Crystal & Symmetry & Case & Functional & Remark & Result \\
\hline
K2AuSb & Cmcm & K vacancy migration, ion charge: 1, path: the easiest & HSE06 on a learned potential's paths & - & migration barrier 0.21 eV \\
rutile GeO2 & P42/mnm & Au hopping between interstitial positions, charge state +1 & DFT-HSE06 & - & migration barrier (along [0 0 1]) 0.47 eV \\
BiScS3 & R3c & S vacancy migration, ion charge: -2, path: the easiest & r2SCAN on a learned potential's paths & - & migration barrier 0.48 eV \\
θ-Al2O3 & - & F hopping between interstitial positions, charge state -1 & DFT-r2SCAN & this method missed its lab check & migration barrier (along [0 1 0]) 0.69 eV \\
ZnS & - & La migration by the interstitial mechanism, zinc-blende, charge +3 & DFT-HSE06 & this method missed its lab check & migration barrier (in all three dimensions) 0.91 eV \\
diamond-cubic C & Fd-3m & N hopping between interstitial positions, charge state 0, unpaired electrons: 1 & DFT-r2SCAN & - & migration barrier (in all three dimensions) 1.92 eV \\
diamond-cubic Si & - & vanadium hopping between interstitial positions, charge state +2, unpaired electrons: 3 & RPA+ on HSE06's orbitals & - & migration barrier (in all three dimensions) 1.59 eV \\
ScTi2Ga4 & I4/mmm & Ga migration by the vacancy mechanism, path: the easiest & r2SCAN on a learned potential's paths & - & migration barrier 0.81 eV \\
Y2O3 & Ia-3 & Ni migration by the interstitial mechanism, bixbyite, charge 0 & DFT-HSE06 & - & migration barrier (in all three dimensions) 1.59 eV \\
rock-salt ZrN & Fm-3m & V_Zr-mediated Si_Zr diffusion & DFT-r2SCAN & The lowest form has the vacancy as far from the guest as the definition allows, so they may repel, and be kept together only by the definition & migration barrier (in all three dimensions) 2.71 eV; top of the highest hop in which the guest moves 0.96 eV \\
wurtzite ZnO & - & V_Zn-mediated Al_Zn diffusion, charge state -1 & RPA+ on HSE06's orbitals & this method missed its lab check & migration barrier (within the (0 0 1) plane) 1.85 eV \\
Cu3Sn & P63/mmc & Cu vacancy migration, path: the easiest & r2SCAN on a learned potential's paths & - & migration barrier 0.52 eV \\